Calculations on gaseous IrBr(CO) (name: bromo(carbonyl)iridium) with binary-encounter-Bethe (BEB) theory on Hartree-Fock orbitals with an ωB97M-V threshold (remark: not checked against measurements; Hartree-Fock's electronic state may differ from DFT's) yield a total ionization cross section at an incident electron energy of 10 eV of 0.105 Å², a total ionization cross section at an incident electron energy of 12 eV of 0.771 Å², a total ionization cross section at an incident electron energy of 15 eV of 2.43 Å², a total ionization cross section at an incident electron energy of 20 eV of 5.03 Å², a total ionization cross section at an incident electron energy of 30 eV of 8.63 Å² and a total ionization cross section at an incident electron energy of 50 eV of 11.4 Å².